Calculated properties

According to HSE06, a (110) slab of monoclinic aluminum niobate (AlNbO4) (space group C2/c) (film 8.6 angstroms in thickness) has an electron affinity of 3.4 eV.

According to r2SCAN, the (001) surface of beta-PbO2 (space group P42/mnm) (3.4 Å film) has an electron affinity of 6.7 eV.

At the r²SCAN+D3(BJ)-ATM level, the rhombohedral YZnAsO(11-20) surface (space group R-3m) (film 3.9 angstroms in thickness) shows an electron affinity of 2.9 eV.

At the HSE06 level, the (10-10) surface of AgSnCl3 (space group R-3) (4.1 Å film) shows an electron affinity of 2.6 eV.